DFT results

## bare Co(0001), ordered monolayer of the alkyne C10H18 (R-C≡CH → RCC* + ½ H2, R = octyl), 4.76 molecules per nm², 1 per cell
rev-vdW-DF2 results
remark: not checked against measurements
grafting energy per molecule from the vapour onto the ungrafted surface (favourable when negative): -2.66 eV
ΔE_rxn per unit area (vs uncoated surface + gas, negative if exothermic): -12.7 eV/nm²
Φ_bare: 5.22 eV

## transition state for diffusion of O into the Al-terminated γ-TiAl(110) surface, indices of the four-atom cell, 1.5 O atoms/nm², between its most stable site up to 2.15 Å deep and that 2.15 to 5 Å deep
rev-vdW-DF2 results
h_O above the clean-surface top atomic plane: -4.56 Å
distance from the oxygen atom to its nearest aluminum neighbor: 1.88 Å
distance from the oxygen atom to its nearest titanium neighbor: 2.05 Å
Bader effective charge of O: -1.75 e

## amorphous HfO₂ with a surface OH density of 6.7 nm⁻², surface Hf atom (bonded to 6 O, and to C of the adsorbate; 1.4 Å below the adsorbate-free surface's top heavy atom) beside intact adsorbed AlMe3, adsorbate coverage of 0.84 per nm²
r2SCAN on r2SCAN+rVV10 geometries results
remark: one small patch, and a learned potential made the glass; a bond of the surface opens
Bader charge on Hf in the ground state: 2.65 e
QTAIM charge of Hf in the presence of the core hole, including the hole's charge: 2.76 e

## isolated system of one neutral nitrogen atom and one neutral arsenic atom, lowest-lying state found, measured from the free-atom dissociation limit
scalar-relativistic PBE0 results
remark: not checked against measurements
potential energy of interaction with the atoms 0.9 Å apart: 58.41 eV
potential energy of interaction with the atoms 1 Å apart: 31.96 eV
potential energy of interaction with the atoms 1.1 Å apart: 15.50 eV
potential energy of interaction with the atoms 1.2 Å apart: 5.643 eV
potential energy of interaction with the atoms 1.3 Å apart: 0.018 eV
potential energy of interaction with the atoms 1.4 Å apart: -2.953 eV

## monoclinic IGZO (InGaZnO₄) (P2/m, No. 10), Au atom occupying a Ga lattice site, ordered-cation model, N↑ − N↓ equivalent to 1 μB at q = +1 and 0 μB at q = 0
DD-r2SCAN + one-dimensional multiphonon theory with HSE06 coupling results
remark: from an extrapolated curve; other routes probably dominate; such values missed their lab check badly, and real capture can be far faster
direct MPE hole capture cross section at 300 K (initial charge 0): 2.5e-18 cm²

## aqueous half-reaction [MoF(OH)3(H2O)2] + e⁻ ⇌ [MoF(OH)3(H2O)2]⁻
PBE0-D3(BJ)/SMD//B3LYP-D4 with no outer waters and a literature proton hydration energy results
remark: the same calculation in ωB97M-V/SMD missed its lab check; the method's mean absolute error on like measurements is 0.38 V
E⁰ vs. standard hydrogen electrode: -1.12 V

## Ni vacancy on Ni/Si-terminated δ-Ni2Si(001), unreconstructed surface, lowest-energy termination
RPBE results
remark: not checked against measurements; a lower form of the defect may exist; this ideal face wouldn't be stable in equilibrium
effective formation energy (stoichiometric bulk reference, 300 °C): 0.42 eV

## cubic gallium(III) arsenide, As vacancy, charge +2, spin 1/2, about C3v symmetry, nucleus: As with 4 Ga at 2.45 to 2.46 Å, 6.03 Å from the atom with the most spin, mean of 6 alike
DD-PBE0 on HSE06 geometries results
remark: this charge is never the stable one; the sign means little, as η is near 1
⁷⁵As NQCC: 9.03 MHz

## N at a subsurface interstitial site of Mo(110), least strongly bound atom of the N adlayer (5.3 nm⁻², 3 per cell), lowest-energy site at a depth of up to 2.15 Å, other adatoms remaining on the surface
rev-vdW-DF2 results
h_N above the clean-surface top atomic plane: -0.84 Å
distance from the nitrogen atom to its nearest molybdenum neighbor: 1.97 Å
distance from N to its nearest N neighbor in the adlayer: 3.57 Å
Bader effective charge of N: -1.43 e

## Pca2₁ Hf₀.₅Zr₀.₅O₂ with 6.25% V on cation sites and 3.12% N on anion sites, zero stress, single Hf₁₅Zr₁₅V₂O₆₂N₂ SQS, homogeneous polarization switching via Pbcm, O ions crossing the cation planes
HSE06 on r2SCAN+rVV10 geometries results
calculated E_gap (at the transition state): 3.8 eV

## the seventh intermediate in the aqueous cleavage of the Si-N bond of SiF2-NH in the ring SiF2NH(SiH2NH)2 (a cluster model of silicon nitride) by acid hydrolysis with H3O⁺, 3 further explicit waters, etchant at 1 mol/L, associative path; at this point: adduct
B3LYP-D4/C-PCM results
Si–N(leaving group) distance: 2.015 Å

## hexagonal SrPt₃Al₂ (P6/mmm, No. 191), geometry optimized at the r²SCAN level
r2SCAN + spin-orbit coupling + Boltzmann transport with a constant relaxation time results
remark: the same calculation in r2SCAN missed its lab check on Hall coefficients for a constant mean free path; so anisotropic that a polycrystal's value can lie far from the mean
ordinary low-field Hall coefficient RH for B ∥ a at 295 K (negative for electrons): -0.320 ×10⁻¹⁰ m³/C
initial slope dρ_H/dB of the ordinary Hall resistivity at 295 K for B ∥ c (negative if electron-like): -4.08 ×10⁻¹⁰ m³/C
ordinary Hall coefficient R0 in the weak-field limit at 295 K, averaged over directions (negative for electron-like carriers): -1.57 ×10⁻¹⁰ m³/C

## coherent rutile TiO₂/ZrO₂ multilayer with periodic (100) stacking, bilayer period of 3 + 3 cation planes, mechanically free, symmetry P2
r2SCAN+rVV10 results
remark: not checked against measurements
fractional contribution of oxygen to the valence band edge: 0.99
titanium character of the conduction-band-edge states: 0.93
oxygen character of the conduction-band-edge states: 0.05

## amorphous silicon oxyfluoride (SiOF) whose F atomic fraction is 7% (represented by Si₃₆F₈O₆₈), reaction Si-F + H2 → Si-H + HF of one molecule with one Si-F bond, one representative site, reacting bond 1.58 Å, attacked Si coordinated by F (1.58 Å) and 3 O (1.60, 1.61, 1.61 Å), leaving F by 1 Si
transition-state theory on r2SCAN+rVV10 results
remark: not checked against measurements; the glass is a bond-switching model; may be several orders of magnitude too high; no tunnelling or back reaction
log10 of the first-order rate constant in s⁻¹ at 25 °C for a molecule adjacent to the bond: -35.2
reaction rate per bond at 25 °C in equilibrium with a gas reservoir at 1 bar (log10 of the value in s⁻¹): -37.8

## the aqueous oxidation of the Ge-Si bond of Ge(SiH3)(OH)2-SiH3 (a cluster model of SiGe) by H2O2, 6 further explicit waters, etchant at 1 mol/L, multistep oxidation
r2SCAN-D4/SMD//B3LYP-D4 results
remark: this method missed its lab check; the change with temperature is unreliable; ωB97M-V's barriers for Ge and SiGe are far above those from measured etch rates
lg(k/s⁻¹) per bond from Eyring theory at 80 °C and c(etchant) = 1 mol/L: 1.9

## tetragonal (P42/nmc) HfO2 with Ce on 25% of the cation sites, stress-free, one quasi-random Hf24Ce8O64 cell
HSE06 hybrid DFT results
remark: not checked against measurements; the tetragonal cell is distorted, and is tetragonal only on average; the cell is held, and may deform if free
mean electronic dielectric constant: 4.72

## Ir cluster with 4 atoms on Ir(111), minimum-energy surface-parallel geometry
r2SCAN+rVV10 results
minimum intra-cluster Ir-Ir bond length: 2.56 Å
shortest distance to a surface Ir atom: 2.54 Å
net atomic charge summed over the cluster, Bader method: -0.12 e
net spin magnetisation of the cluster by Hirshfeld partitioning: 3.5 μB
E_adh (vs. isolated cluster at its as-adsorbed geometry, positive if bound): 12.67 eV

## Ru (0001), bare, reaction Ru(EtCp)2 → C14H17Ru* + H* (by C-H scission; Ru(EtCp)2 = bis(ethylcyclopentadienyl)ruthenium) at a full inhibitor layer of 1,2,4-triazole (bound by triazole → C2H3N3*; 3.8 per nm²), 1.57 nm² supercell
r2SCAN+rVV10 results
remark: not checked against measurements; an unconfirmed saddle; the inhibitors move aside, over an unknown barrier
TS energy relative to separated reactants: 0.16 eV
activation barrier relative to the adsorbed state: 1.05 eV
inhibitor-induced shift in transition-state energy (inhibited minus uninhibited surface, each at its best site): 2.45 eV

## Au (Fm-3m), Cu on Au's site
DFT (PBEsol) results
remark: this method missed its lab check
relaxation volume: -4.7 Å3
strain derivative of the formation energy under tensile biaxial strain in the (111) plane: 32 meV/%
strain derivative of the defect formation energy under uniaxial tension along [100]: 4 meV/%

## gas-phase reaction Zr(MeCp)2Me(OMe) → Zr(MeCp)2HMe + HCHO
r2SCAN-D4//PBE0-D3(BJ) results
remark: not checked against measurements
reaction enthalpy at 298 K: 244.6 kJ mol⁻¹

## gas-phase dissociative ionization e⁻ + Sn(tBu)(NMe2) → Sn(tBu)⁺ + NMe2 + 2 e⁻
ωB97M-V//ωB97X-D3(BJ) results
remark: not checked against measurements
thermodynamic threshold (T = 0 K): 9.10 eV

## one Sn atom on free-standing monolayer h-BN with a four-atom hole (one N and its three neighbours) whose 6 rim atoms each carry one H, where it lands
r2SCAN+rVV10 results
remark: this method missed its lab check
atom–sheet distance, measured from the sheet's mid-plane: 2.71 Å

## amorphous indium gallium zinc oxide with an atomic ratio of In:Ga:Zn = 1:2:1, Zn atom (bonded to 5 O; 3.34 Å from the defect) at interstitial H (charge -1; as a hydroxyl; nearest metals Ga at 2.5 Å, Ga at 2.6 Å, Ga at 2.9 Å, Ga at 3.0 Å and Zn at 3.2 Å)
HSE06 on r2SCAN geometries results
remark: such values missed their lab check; a learned potential made the glass; metals trap two of the electrons, and in HSE06 such forms are almost never as stable as charge +1
C_Q (e²qQ/h) of ⁶⁷Zn: 17.4 MHz

## reactant complex of the gas-phase reaction HfCpCl3 + Si(NH2)4 → Hf(NHSi(NH2)3)CpCl2 + HCl, singlet; second reactant: a molecular model of an amino group; surface modeled: silicon nitride
PW6B95-D3(BJ)//ωB97X-D3(BJ) results
remark: not checked against measurements
relative enthalpy at 298 K (vs. separated reactants): -133.2 kJ mol⁻¹

## tetragonal TiTaN₂ (I4₁/amd, No. 141), vacancy-mediated Cu diffusion, ordered-alloy cell, substitutional defect at N as a complex with a N monovacancy
r2SCAN meta-GGA results
remark: this method missed its lab check
Ea for diffusion at constant cv: 2.34 eV

## SiHN(CH3)2 adsorbed on Si-terminated C54-TiSi2(111)
r2SCAN+rVV10//rev-vdW-DF2 results
remark: the same calculation in rev-vdW-DF2 missed its lab check
formation energy w.r.t. CH₄(g) + NH₃(g) + SiH₄(g) + H₂(g): 1.03 eV

## bixbyite indium sesquioxide, F interstitial neighboring a F interstitial, charge -1, spin 1/2, about C1 symmetry, nucleus: In with 6 O at 2.07 to 2.21 Å, 2.13 Å from the atom with the most spin
DD-PBE0 on HSE06 geometries results
remark: the isotropic part lacks core polarization
isotropic part of the ¹¹⁵In hyperfine interaction: -93.0 MHz
axial component of the ¹¹⁵In hyperfine tensor, (A∥ − a_iso)/2: -2.07 MHz

## gaseous Te(SiMe3)Cl⁻, doublet, anion of: chloro(trimethylsilyl)tellurium
ωB97X-D3(BJ) results
Te partial atomic charge (Hirshfeld): -0.27 e
Hirshfeld charge on the trimethylsilyl ligand: -0.21 e
Cl partial atomic charge (Hirshfeld): -0.52 e
Hirshfeld spin on Te: 0.70
Hirshfeld spin population on the trimethylsilyl ligand: 0.06
Hirshfeld spin on Cl: 0.25

## isolated system of one neutral silver atom and one neutral rhenium atom, lowest-energy state found, classical scattering from the repulsive branch, as a function of c.m. collision energy
scalar-relativistic CCSD(T) results
remark: not checked against measurements
elastic momentum-transfer cross section Qm at 100 eV: 5.22 Å²

## the aqueous cleavage of the Si-H bond of SiH(SiH3)2-H (a cluster model of silicon) by HF2⁻, 1 further explicit water, etchant at 1 mol/L, associative path
DLPNO-CCSD(T)/CBS//B3LYP-D4 plus ωB97M-V/SMD solvation results
remark: this method missed its lab check; the change with temperature is unreliable; B3LYP-D4 and ωB97M-V disagree, so the saddle may be misplaced; with so few waters the separated reactants lie too high, so the etchant seems too reactive
lg(k/s⁻¹) per bond from Eyring theory at 80 °C and c(etchant) = 1 mol/L: -1.3

## abstraction reaction MoO₂I₂ + CH₃ → MoO₂I + CH₃I in the gas phase
CCSD(T)//ωB97X-D3(BJ) results
remark: the same calculation in ωB97M-V missed its lab check on transition metals' reaction enthalpies
enthalpy of reaction at 298 K: 48.6 kJ mol⁻¹

## cubic hafnium mononitride (HfN) (Fm3̄m, No. 225), vacancy-mediated Au diffusion, substitutional on the N site, paired with V_N
PBEsol on r2SCAN geometries results
remark: not checked against measurements; activation energies built on it missed their lab check
migration barrier in all three dimensions: 3.50 eV
E_saddle,max (solute hops) − E_min (solute–vacancy pair): 3.42 eV